Computed values

We ran r²SCAN on the Ba-Ca-Bi compound BaCaBi₂ (space group Imm2, orthorhombic) and found that its density is 6.25 g/cm³, its energy above the lowest-energy combination of other phases is 96 meV atom⁻¹, its crystal binding energy relative to isolated atoms is 3.10 eV per atom and its density of states at the Fermi energy is 0.16 per eV per atom.

When niobium fluoride (NbF₃) (space group Ibam, orthorhombic) is calculated with r²SCAN, the largest atom-resolved magnetic moment is 0.97 μB, the μ0M is 0.00 T and the lowest energy among non-FM spin configurations, referenced to FM is -9.1 meV per magnetic atom.

When S₂N₂ (space group P2₁/c, monoclinic) is calculated with the RPA on formation and cohesion (on r2SCAN's orbitals), the E_f (RPA) is 0.79 eV per atom and the E_coh (RPA) is 2.96 eV per atom. When it is measured, the formation enthalpy is 460 kJ/mol for S4N4 (monoclinic, 298 K).

We ran r2SCAN+rVV10 on silver zinc vanadium sulfide (AgZnVS₄) (space group I4̄, tetragonal) and found that its lower of the donor d fraction at the top of the valence band and the acceptor d fraction at the bottom of the conduction band is 20 %.